Computed values

[HSE06 hybrid DFT] monoclinic zirconia, O-site vacancy, charge -1, spin 1/2, on the O site with 4 Zr at a mean 2.21 Å, about C1 symmetry, nucleus: Zr with 6 O at 2.11 to 2.22 Å, 3.31 Å from the atom with the most spin (remark: not checked against measurements): quadrupole coupling eQVzz/h of ⁹¹Zr = -39.3 MHz, field-gradient asymmetry η = 0.50
[rev-vdW-DF2] (201) PdAl surface (space group #198), outer planes as cut: Pd/Pd/Pd/Al at depths of 0.0/0.4/0.6/0.8 Å (remark: not checked against measurements): work function = 4.50 eV
[r²SCAN+rVV10] clean Cu(111), pentakis(dimethylamido)tantalum adsorbed on a full inhibitor layer of acetylacetone (enol) (bound by Hacac → C5H7O2* + ½ H2; 2.7 per nm²), lateral cell area: 1.48 nm² (remark: not checked against measurements): molecular adsorption energy (negative if bound) = -0.68 eV
[r2SCAN meta-GGA] a-In-Ga-Zn-O (In:Ga:Zn = 4:2:3) containing an H_i defect, average for O sites with 1 In, 1 Ga and 1 Zn nearest neighbors (remark: a learned potential made the glass; not checked against measurements): energy relative to the average O site (charge +1) = -0.10 eV
[PBEsol on HSE06 geometries] HfZrO4 (space group Pc), F on O's site next to interstitial H, polar orthorhombic phase, Hf and Zr in alternate (001) planes, charge -1, spin 1/2, on the O site with 1 Hf and 2 Zr at a mean 2.11 Å, about C1 symmetry, nucleus: Zr with 1 H at 2.04 Å, 6 O at 2.06 to 2.55 Å and 1 F at 2.50 Å, 3.51 Å from the atom with the most spin (remark: not checked against measurements; this charge is never the stable one): quadrupole coupling eQVzz/h of ⁹¹Zr = 31.8 MHz
[transition-state theory on r²SCAN-D4//PBE0-D3(BJ)] gas-phase reaction Mg(iPr)2 → MgH(iPr) + propene (remark: not checked against measurements): log10 of the high-pressure rate constant in s⁻¹ (200 °C) = 0.9, log10 of the high-pressure rate constant in s⁻¹ (300 °C) = 3.0, log10 of the high-pressure rate constant in s⁻¹ (400 °C) = 4.6
[r2SCAN meta-GGA] InGaZnO₄ (amorphous, quench rate = 3 K/ps), Zn atom (bonded to 4 O; 3.43 Å from the defect) at an O vacancy holding two H (charge 0; as two H on metals; the missing O was bonded to 3 In and 1 Zn; nearest metals Zn at 1.9 Å, In at 2.2 Å, In at 2.2 Å, In at 2.3 Å and Ga at 3.1 Å) (remark: such values missed their lab check; a learned potential made the glass): quadrupole coupling C_Q of ⁶⁷Zn = 41.3 MHz, field-gradient asymmetry η = 0.57
[r²SCAN+rVV10] CH₄ adsorbed on α-cristobalite SiO₂(101) with 4.9 Si-CH₃ per nm², adsorbed without dissociation, 0.61/nm²: net Bader charge on the adsorbate = 0.00 e, vacuum level shift on adsorption = 0.00 eV